DFT results

When a (100) slab of Ag2Co3Cu2 in I4mm (4.0 Å film) is calculated with BLYP, the vacuum work function is 3.64 eV.

When a neutral Sb interstitial in Al5As5InSb in Pm (24-atom cell) is calculated with r2SCAN, the max. displacement of host atoms is 1.435 angstrom.

When a neutral P-on-Co antisite in CoP2Ru in P2_1/m (32-atom cell) is calculated with r2SCAN (remark: doubtful: the result may have an error that comes from the set-up or the analysis), the mean outward NN displacement Δr around the defect is 0.050 angstrom.

We ran HSE12s on an Y-for-La substitution (15-fold site) in AlLa3O in Cmcm (1 in 18) and found that its near-Fermi-level density of states (DOS, window half-width ≈ 0.4 eV) is 0.666 states/eV per atom.

We ran HISS+SOC on a (110) slab of Cs3H6Ir in Fm-3m (9.5 Å film) and found that its calculated Eg is 2.52 eV.

When a (11-20) slab of MgSr2Zn in R3m (7.1 Å film) is calculated with HSE06, the vacuum work function is 2.89 eV.

We ran PET-OMat-S (machine-learned potential) on Al3B2N5 in Imm2 and found that its Debye temperature from elastic wave velocities is 1103 K.

We ran r²SCAN+D3(BJ) on a Sc-for-Mg substitution in chalcopyrite MgP2Si (1 in 16) and found that its substitution energy E_sub is 0.22 eV.

We ran MS-B86bl on Co2GaTa in Fm-3m and found that its magnetic moment is 0.50 μ_B/atom.

We ran HSE06 on HfO8SiSn2 in Immm and found that its electron effective mass is 0.33 m₀.

We ran r2SCAN on a (11-20) slab of Ag6Cu in R-3 (7.5 Å film) (remark: doubtful) and found that its near-Fermi-level density of states (DOS, window half-width ≈ 0.2 eV) is 0.253 states/eV per atom.

We ran MACE-MPA-0 (machine-learned potential) on an Au-for-Cu substitution in Co2Cu3Ti3 in P-62m (1 in 9) and found that its substitution energy E_sub is -0.63 eV.

We ran r2SCAN on a Hg-for-Zn substitution in LiNbO3-type GeO3Zn (1 in 14) and found that its a-axis lattice constant is 5.040 angstrom, its lattice parameter c is 13.06 angstrom, its ⟨d⟩ from the doped site to its 3 NNs is 2.138 angstrom and its relative change in volume per atom is 1.000 %.

We ran TASK on CCrMo in P3m1 and found that its near-Fermi-level density of states (DOS, window half-width ≈ 0.2 eV) is 0.580 states/eV per atom and its average electron speed at the Fermi level is 4.748 10⁵ m/s.

When a Ni-for-Ir substitution (site 1 of 3) in Ca2Ge3InIr4 in C222 (1 in 12) is calculated with HSE06, the substitution energy E_sub is 0.85 eV.

When a (10-10)-oriented slab of Co3GeHf2 (about 9 Å thick (on the ordered crystal's own axes), with Mn for the outermost Co) is calculated with HISS, the magnetic moment is 0.84 μ_B/atom.